DFT results

At the perturbation theory (r²SCAN) level, Bi2 K1 Te4 Tl1 (#166) (temperature: 600, bands: hse06, carriers: holes, doping: 19) shows an electronic contribution to the dielectric constant as entered in AMSET of 14.4.
At the perturbation theory (r²SCAN) level, Cd1 Ce2 N2 Se2 (#137) shows an electronic contribution to the dielectric constant as entered in AMSET of 10.5.
At the perturbation theory (r²SCAN) level, ordered Mg₀.₅Cd₀.₅Sb₂ (#22) (temperature: 600, bands: hse06, carriers: holes, doping: 19) shows an electronic contribution to the dielectric constant as entered in AMSET of 15.6.
According to perturbation theory (r²SCAN), Cd1 I2 Sb2 (#166) (temperature: 900, bands: hse06, carriers: electrons, doping: 19) has an electronic contribution to the dielectric constant as entered in AMSET of 7.4.
At the perturbation theory (r²SCAN) level, NiAs-type magnesium polonide (#194) shows an electronic contribution to the dielectric constant as entered in AMSET of 9.9.
According to perturbation theory (r²SCAN), Ag1 B1 O4 Zn2 (#121) has an electronic contribution to the dielectric constant as entered in AMSET of 4.3.
At the perturbation theory (r²SCAN) level, SnGeTe2 (R3m) (temperature: 900, bands: hse06, carriers: electrons, doping: 19) shows an electronic contribution to the dielectric constant as entered in AMSET of 39.5.
According to perturbation theory (r²SCAN), PbSn3Se4 (P21/m) has an electronic contribution to the dielectric constant as entered in AMSET of 15.0.
At the perturbation theory (r²SCAN) level, Au3 Sb4 Y3 (#220) (temperature: 600, bands: hse06, carriers: holes, doping: 19) shows an electronic contribution to the dielectric constant as entered in AMSET of 22.4.
At the perturbation theory (r²SCAN) level, Cs4HgGa12Sb6P4 (I-43m) (temperature: 900, bands: hse06, carriers: electrons, doping: 19) shows an electronic contribution to the dielectric constant as entered in AMSET of 14.6.
At the perturbation theory (r²SCAN) level, Ag2 Cd1 Si1 Te4 (#121) (temperature: 300, bands: hse06, carriers: holes, doping: 19) shows an electronic contribution to the dielectric constant as entered in AMSET of 9.4.
At the perturbation theory (r²SCAN) level, pyrite-type ZnSe2 (Pa-3) (temperature: 600, bands: hse06, carriers: electrons, doping: 19) shows an electronic contribution to the dielectric constant as entered in AMSET of 10.3.
According to perturbation theory (r²SCAN), Ag2GeTe3 (Cmc21) (temperature: 600, bands: hse06, carriers: holes, doping: 19) has an electronic contribution to the dielectric constant as entered in AMSET of 13.6.
According to perturbation theory (r²SCAN), ordered CdAs₀.₅P₀.₅ (#14) (temperature: 900, bands: hse06, carriers: electrons, doping: 19) has an electronic contribution to the dielectric constant as entered in AMSET of 15.5.
At the perturbation theory (r²SCAN) level, Bi1 Sb3 Te6 (#12) shows an electronic contribution to the dielectric constant as entered in AMSET of 32.5.
At the perturbation theory (r²SCAN) level, Sc1 Se1 Te1 (#2) (temperature: 600, bands: hse06, carriers: electrons, doping: 19) shows an electronic contribution to the dielectric constant as entered in AMSET of 25.0.
At the perturbation theory (r²SCAN) level, ordered W₀.₈₇₅Mo₀.₁₂₅Te₂ (#187) (temperature: 900, bands: hse06, carriers: electrons, doping: 19) shows an electronic contribution to the dielectric constant as entered in AMSET of 14.5.
At the perturbation theory (r²SCAN) level, Cu3 Ga3 Ge4 Hg2 Te16 (#81) shows an electronic contribution to the dielectric constant as entered in AMSET of 11.9.
At the perturbation theory (r²SCAN) level, ordered Hg₀.₇₅Zn₀.₂₅S (#152) shows an electronic contribution to the dielectric constant as entered in AMSET of 8.5.
At the perturbation theory (r²SCAN) level, ordered CdSe₁.₅S₀.₅ (#6) shows an electronic contribution to the dielectric constant as entered in AMSET of 8.3.
According to perturbation theory (r²SCAN), Cu2 In2 S5 Zn1 (#8) has an electronic contribution to the dielectric constant as entered in AMSET of 8.1.
At the perturbation theory (r²SCAN) level, As2Te2Se (P21/c) (temperature: 600, bands: hse06, carriers: electrons, doping: 19) shows an electronic contribution to the dielectric constant as entered in AMSET of 12.8.
According to perturbation theory (r²SCAN), ThCoBi (F-43m) (temperature: 900, bands: hse06, carriers: holes, doping: 19) has an electronic contribution to the dielectric constant as entered in AMSET of 22.8.
At the perturbation theory (r²SCAN) level, Au6Sn7Si3P12 (R3) (temperature: 600, bands: hse06, carriers: holes, doping: 19) shows an electronic contribution to the dielectric constant as entered in AMSET of 25.3.
At the perturbation theory (r²SCAN) level, As2 Cd3 Hg1 P3 Sb3 (#1) shows an electronic contribution to the dielectric constant as entered in AMSET of 14.7.
At the perturbation theory (r²SCAN) level, Ge3 Se1 Te2 (#156) (temperature: 900, bands: hse06, carriers: electrons, doping: 19) shows an electronic contribution to the dielectric constant as entered in AMSET of 32.9.
At the perturbation theory (r²SCAN) level, copper tantalum telluride (Cu₃TaTe₄) (#111) (temperature: 600, bands: hse06, carriers: holes, doping: 19) shows an electronic contribution to the dielectric constant as entered in AMSET of 10.2.
According to perturbation theory (r²SCAN), Ag2MgGeTe4 (I-4) (temperature: 900, bands: hse06, carriers: electrons, doping: 19) has an electronic contribution to the dielectric constant as entered in AMSET of 9.9.
According to perturbation theory (r²SCAN), Ag1 Au1 Sb2 Te2 (#9) (temperature: 300, bands: hse06, carriers: holes, doping: 19) has an electronic contribution to the dielectric constant as entered in AMSET of 29.6.
According to perturbation theory (r²SCAN), Ag2 Cu1 Ta1 Te4 (#111) (temperature: 600, bands: hse06, carriers: electrons, doping: 19) has an electronic contribution to the dielectric constant as entered in AMSET of 7.0.
At the perturbation theory (r²SCAN) level, Ag2 Hg1 P8 (#14) (temperature: 300, bands: hse06, carriers: holes, doping: 19) shows an electronic contribution to the dielectric constant as entered in AMSET of 12.4.
According to perturbation theory (r²SCAN), half-Heusler ScPtSb has an electronic contribution to the dielectric constant as entered in AMSET of 16.0.